Calculated properties

| formula | symmetry | method | result |
|---|---|---|---|
| LaY2Mg | P4mm | r2SCAN | electrons per atom (filled shells, La 5d) 2.6; band centre from the Fermi level (filled shells, La 5d) -1.04 eV; electrons per atom (filled shells, La 4f) 0.1; band centre from the Fermi level (filled shells, La 4f) -0.59 eV; electrons per atom (filled shells, Y 4d) 2.1; band centre from the Fermi level (filled shells, Y 4d) -0.92 eV |
| Ba8As3P2 | P2/m | r²SCAN+rVV10 | electrons per atom (filled shells, Ba 5p) 6.0; band centre from the valence band top (filled shells, Ba 5p) -13.79 eV; electrons per atom (filled shells, As 4s) 1.8; band centre from the valence band top (filled shells, As 4s) -9.34 eV; electrons per atom (filled shells, As 4p) 5.0; band centre from the valence band top (filled shells, As 4p) -1.40 eV |
| spinel FeCr2S4 | Fd-3m | r2SCAN | electrons per atom (filled shells, Fe 3d) 6.3; band centre from the valence band top (filled shells, Fe 3d) -3.31 eV; electrons per atom (filled shells, Cr 3d) 4.7; band centre from the valence band top (filled shells, Cr 3d) -2.78 eV; electrons per atom (filled shells, S 3p) 4.8; band centre from the valence band top (filled shells, S 3p) -3.83 eV |
| Tl2AgU2S6 | C2/m | r²SCAN+rVV10 | electrons per atom (filled shells, Tl 6s) 1.9; band centre from the Fermi level (filled shells, Tl 6s) -4.82 eV; electrons per atom (filled shells, Tl 6p) 0.9; electrons per atom (filled shells, Ag 4d) 9.8; band centre from the Fermi level (filled shells, Ag 4d) -3.68 eV; electrons per atom (filled shells, U 6d) 2.5 |
| Rb8Br3Cl4 | C2/m | r²SCAN+rVV10 | electrons per atom (filled shells, Rb 4p) 6.0; band centre from the valence band top (filled shells, Rb 4p) -12.96 eV; electrons per atom (filled shells, Br 4p) 5.8; band centre from the valence band top (filled shells, Br 4p) -4.70 eV; electrons per atom (filled shells, Cl 3p) 5.8; band centre from the valence band top (filled shells, Cl 3p) -4.97 eV |
| PuCsSeF₂ | Cmcm, orthorhombic | r²SCAN+rVV10 | electrons per atom (filled shells, Cs 5p) 5.9; band centre from the Fermi level (filled shells, Cs 5p) -8.75 eV; electrons per atom (filled shells, Pu 6d) 1.4; band centre from the Fermi level (filled shells, Pu 6d) -4.14 eV; electrons per atom (filled shells, Pu 5f) 5.2; band centre from the Fermi level (filled shells, Pu 5f) -1.23 eV |
| Na2BiCl6 | C2/m | r²SCAN+rVV10 | electrons per atom (filled shells, Bi 6s) 1.8; band centre from the valence band top (filled shells, Bi 6s) -9.84 eV; electrons per atom (filled shells, Bi 6p) 1.9; electrons per atom (filled shells, Cl 3p) 5.5; band centre from the valence band top (filled shells, Cl 3p) -1.78 eV |
| Sn₂Ca₅As | I4/mcm, tetragonal | r2SCAN | electrons per atom (filled shells, As 4p) 4.9; band centre from the valence band top (filled shells, As 4p) -2.10 eV |